At the rev-vdW-DF2 with HSE06 band edges level, a substitutional Ca impurity at the Cu site in cuprite dicopper oxide (chemical potentials referenced to the elemental phases) (remark: not converged with the cell's size; not checked against measurements) shows a formation energy (EF = Eg/2) of -2.95 eV and a defect charge state q (EF at midgap) of 1 e.
According to DFT-HSE06, Sn on Ge's site in alpha-quartz GeO2 (P3121) (with the pure elements as reservoirs) (remark: not checked against measurements) has a formation energy (EF = Eg/2) of 1.20 eV, a defect charge state q (EF at midgap) of 0.00 e, a ΔEf(q = +1) with the Fermi energy at the VBM of 0.90 eV and a ΔEf(q = 0) with the Fermi energy at the VBM of 1.20 eV.
According to r2SCAN with HSE06 band edges, Cl in an interstitial position in α-aluminium oxide (No. 167) (chemical potentials referenced to the elemental phases) (remark: a lower state may be missing; the guest may have taken a host atom's site; not checked against measurements) has a formation energy (EF = Eg/2) of 9.70 eV and a defect charge state q (EF at midgap) of -1 e.
At the DFT-HSE06 level, Mo in an interstitial position in monoclinic tetraboron carbide (No. 8) (chemical potentials referenced to the elemental phases) (remark: a lower state may be missing; a hybrid suits this metal reservoir poorly; not checked against measurements) shows a formation energy (EF = Eg/2) of 6.79 eV, a defect charge state q (EF at midgap) of 0.00 e, a ΔEf(q = +2) with the Fermi energy at the VBM of 4.11 eV, a ΔEf(q = +1) with the Fermi energy at the VBM of 5.35 eV, a ΔEf(q = 0) with the Fermi energy at the VBM of 6.79 eV and a ΔEf(q = -1) with the Fermi energy at the VBM of 9.45 eV.